With MACE-MPA-0 (machine-learned potential), we obtain for GaKGeO₄ [I4̄, tetragonal] a shear modulus (Hill average) of 23.27 GPa, a Young's modulus (Hill average) of 59.74 GPa, an elastic constant C11 of 102.2 GPa, an elastic constant C12 of 23.58 GPa, an elastic constant C13 of 33.04 GPa and an elastic constant C33 of 49.80 GPa.
With PET-OMat-S (machine-learned potential), we obtain for SrRbCsH₄ [Cmcm, orthorhombic] (in the CsRbCaH₄ lattice) a shear modulus (Hill average) of 14.06 GPa, a Young's modulus (Hill average) of 35.29 GPa, a Poisson's ratio (Hill average) of 0.255, a longitudinal speed of sound in a polycrystal of 3.629 km/s, a transverse speed of sound in a polycrystal of 2.083 km/s and an elastic Debye temperature of 243.3 K.
Calculations on TiSrF₆ [R3̄m, rhombohedral] (in the SrCrF₆ lattice) with DFT (r2SCAN) yield a shear modulus (Hill average) of 31.14 GPa, a Young's modulus (Hill average) of 83.00 GPa, an elastic constant C11 of 123.3 GPa, an elastic constant C12 of 72.34 GPa and an elastic constant C13 of 44.79 GPa.
With SevenNet-l3i5 (machine-learned potential), we obtain for Ru4Co5 [I4/mmm] (remark: doubtful: it relaxed to a cell whose proportions differ from the given one's by over 8%) a shear modulus (Hill average) of 71.58 GPa, a Young's modulus (Hill average) of 194.8 GPa, an elastic constant C11 of 337.6 GPa, an elastic constant C12 of 120.8 GPa, an elastic constant C13 of 231.6 GPa and an elastic constant C33 of 278.5 GPa.
With DFT-PBEsol, we obtain for Ba₄PTe₂Br [I4/mmm, tetragonal] a shear modulus (Hill average) of 16.77 GPa, a Young's modulus (Hill average) of 42.59 GPa, an elastic constant C11 of 77.97 GPa, an elastic constant C12 of 9.91 GPa and an elastic constant C13 of 12.19 GPa.
With Stillinger-Weber (force field), we obtain for Cd2Hg3Te5 [I-4m2] a shear modulus (Hill average) of 16.51 GPa, a Young's modulus (Hill average) of 43.85 GPa, an elastic constant C11 of 66.61 GPa, an elastic constant C12 of 26.68 GPa, an elastic constant C13 of 34.04 GPa and an elastic constant C33 of 59.11 GPa.
Calculations on Rb₂SeBr₆ [Fm3̄m, cubic] (in the Rb₂SeCl₆ lattice) with PET-MAD-S 1.6 (machine-learned potential) yield a shear modulus (Hill average) of 15.13 GPa, a Young's modulus (Hill average) of 39.83 GPa, an elastic constant C11 of 48.34 GPa, an elastic constant C12 of 30.05 GPa, an elastic constant C44 of 21.20 GPa and a Poisson's ratio (Hill average) of 0.316.
Calculations on AlHgCsCl₆ [P312, trigonal] with DFT (r2SCAN) yield a shear modulus (Hill average) of 5.77 GPa, a Young's modulus (Hill average) of 15.68 GPa, an elastic constant C11 of 33.57 GPa, an elastic constant C12 of 21.10 GPa and an elastic constant C13 of 11.82 GPa.